DFT results

Q: What does binary-encounter-Bethe (BEB) theory on Hartree-Fock orbitals with an ωB97M-V threshold give for gaseous MnCp2 (name: bis(cyclopentadienyl)manganese) (remark: not checked against measurements; its ionization threshold is unsure; Hartree-Fock's electronic state may differ from DFT's; a ground state's spin is unsure)?
A: The Maxwellian-averaged ionization rate coefficient at an electron temperature of 2 eV is 1.9e-15 m³/s, the Maxwellian-averaged ionization rate coefficient at an electron temperature of 3 eV is 9.3e-15 m³/s, the Maxwellian-averaged ionization rate coefficient at an electron temperature of 5 eV is 4.4e-14 m³/s and the Maxwellian-averaged ionization rate coefficient at an electron temperature of 10 eV is 1.9e-13 m³/s.

Q: What does PBEsol on HSE06 geometries give for iron incorporated on the hafnium sublattice in HfZrO4 (Pc, #7) (polar orthorhombic phase, Hf and Zr in alternate (001) planes, charge +2, spin 2, about C1 symmetry) (remark: a lower, rearranged state exists; the ground state is unsure)?
A: The sum of Fe atomic spin populations is 2.24 electrons, the sum of Hf atomic spin populations is 0.00 electrons, the sum of O atomic spin populations is 1.75 electrons and the sum of Zr atomic spin populations is 0.01 electrons.

Q: What does PBEsol ΔSCF on r²SCAN+rVV10 geometries give for a Si atom (in C5H15N2Si; bonded to 2 N and C, and to O of the surface) of the adsorbed product of the step O-H* + SiMe2(NMe2)2 → O-SiMe(NMe2)2* + CH4 on α-cristobalite SiO2(101) with 4.9 single silanols per nm² (coverage 0.61 per nm²) (remark: not checked against measurements; the product may have lower forms)?
A: The silicon 2p3/2 binding energy minus that of silicon bonded to 2 nitrogen and 2 carbon atoms in gaseous SiMe2(NMe2)2 is 0.99 eV.

Task: estimate the r²SCAN result for the (32-52) twin interface in WC with the WC-type structure (remark: not checked against measurements).
Answer: work of separation from the relaxed surface energies of the pristine crystal 5.17 J/m2 and Griffith work of fracture of the perfect crystal on the boundary planes 8.83 J/m2

Q: What does r²SCAN give for a metal with a share of the trapped electrons at interstitial H (charge -1; with two electrons trapped on metals) in amorphous InGaZnO4 cooled from the melt at 270 K/ps (remark: such values missed their lab check, which had only other elements; a learned potential made the glass; some sites may ionize in a larger cell; some sites aren't minima in HSE06; some sites include a lasting rearrangement of the glass; most sites are probably less stable than at charge +1)?
A: The mean magnitude of the ¹¹⁵In quadrupolar coupling constant C_Q over the 4 sites coordinated by 5 O is 246 MHz.

Task: estimate the r²SCAN ΔSCF on r²SCAN+rVV10 geometries result for a surface W atom (bonded to 10 W, and to Si of the adsorbate; level with the adsorbate-free surface's top heavy atom) beside reacted Si(OEt)4 (split into C6H15O3Si (on W) and C2H5O (on W)) on bare W(110) (coverage 0.88 per nm²) (remark: its lab check passed, but had no case like this; other products may be lower).
Answer: W 4f7/2 XPS peak position on a Fermi-referenced binding-energy scale calibrated with one measured line 30.85 eV, W 4f7/2 binding energy shift relative to the substrate peak -0.54 eV, initial-state contribution to the W 4f7/2 core-level shift relative to the substrate peak -0.45 eV and final-state component of the W 4f7/2 CLS (referenced to the substrate line) -0.09 eV

Q: What does GGA-PBEsol give for perovskite SrTiO3 with 1 Sr for Ti and 1 O vacancy in 8 formula units (lowest arrangement found, stress-free, space group P1, pseudocubic axes a ≤ b ≤ c) (remark: not checked against measurements; the cell is polar, so this may be a frozen ferroelectric's response; omits the quantum motion that keeps real SrTiO3 non-polar; includes local shifts around the defects)?
A: The point-charge polarization with formal ionic charges is 30.4 μC cm⁻².

Q: What does PBEsol ΔSCF on r²SCAN+rVV10 geometries give for a Cl atom (bonded to Al) of intact adsorbed AlCl3 on bare (110)-oriented molybdenum surface (coverage 0.89 per nm²) (remark: its lab check passed, but had no case like this; at best metastable, as a reacted form is lower; a charge-transfer final state, so the main line may lie higher)?
A: The Cl 2p3/2 XPS peak position on a Fermi-referenced binding-energy scale calibrated with one measured line is 198.65 eV.

Q: What does PBE0-D3(BJ)//ωB97X-D3(BJ) give for the gas-phase dissociation Rh(C5Me5)(cod) → Rh(C5Me5) + cod (cod: 1,5-cyclooctadiene) (remark: not checked against measurements)?
A: The bond dissociation energy (BDE) at 0 K is 3.83 eV.

Task: estimate the rev-vdW-DF2//r²SCAN+rVV10 result for the removal of one surface atom as GeI2(g) on Ge(111), with one H on each top Ge atom, after replacing 4.8 H per nm² by I (1.25 nm² cell) (remark: not checked against measurements; an upper bound).
Answer: removal energy of the most easily removed site found, with surface species providing any ligands 3.07 eV

Task: estimate the HSE06 (relaxed in HSE06) result for the N_O defect in a-In-Ga-Zn-O with a cation ratio of In:Ga:Zn = 5:1:6 (at an O site originally bonded to Zn at 2.02 Å, Zn at 2.03 Å, In at 2.17 Å, In at 2.19 Å, Fermi level at the conduction band minimum, against ½N2 and ½O2) (remark: a learned potential made the glass; not checked against measurements, and a related check on crystals missed; one site in one model).
Answer: energy of formation for charge state +1 5.13 eV, energy of formation for charge state 0 4.70 eV and energy of formation for charge state -1 4.32 eV

Q: What does PBE0-D3(BJ) on r²SCAN+rVV10 geometries give for one NH3 molecule in amorphous Si36N22C28H54 (SiCN:H, [H] = 39 at.%) (remark: not checked against measurements; the glass is a bond-switching model)?
A: The ΔE_sol (free gas → lowest-energy site, negative if exothermic, median over 5 cells) is -0.60 eV.

Q: What does RPBE ΔSCF on r²SCAN+rVV10 geometries give for an O atom (bonded to H and C) of intact adsorbed tBuCOOH on bare (111)-oriented copper surface (coverage 1.14 per nm²) (remark: not checked against measurements)?
A: The core-level O 1s binding-energy shift (relative to O bonded to H and C in gaseous tBuCOOH, after adding the adsorbate-free surface's work function) is -1.63 eV.

Q: What does HSE06 + Boltzmann transport with a constant mean free path give for BaPb3 (R-3m) (r2SCAN structure) (remark: not checked against measurements)?
A: The Δρ⊥/ρ0 (orbital, averaged over three axes, Bλ = 100 T·nm) is 7.5 %, the Δρ⊥/ρ0 (orbital, averaged over three axes, Bλ = 1000 T·nm) is 130 %, the longitudinal Lorentz-force magnetoresistance Δρ/ρ0 (three-axis mean, B × mean free path = 100 T nm) is 3.9 % and the longitudinal Lorentz-force magnetoresistance Δρ/ρ0 (three-axis mean, B × mean free path = 1000 T nm) is 47 %.

Q: What does ωB97M-V//ωB97X-D3(BJ) give for the gas-phase dissociation [(LiI)2]⁺ (rearranged) → LiI⁺ + LiI (remark: not checked against measurements)?
A: The E_diss at 0 K is 1.70 eV.

Task: estimate the r²SCAN with HSE06 band edges result for hafnium incorporated on the silicon sublattice in alpha-Si3N4 (P31c, #159) (on the 6c site with 4 N neighbours at a mean 1.74 Å, in the growth that favours it most, with chemical potentials relative to the elements of -2.99 eV for Hf and -1.6 eV for Si) (remark: not converged with the cell's size; an unsure finite-size correction; not checked against measurements).
Answer: formation energy E_f of the defect with charge -3 for a Fermi level at the top of the valence band 18.28 eV and formation energy E_f of the defect with charge -4 for a Fermi level at the top of the valence band 24.11 eV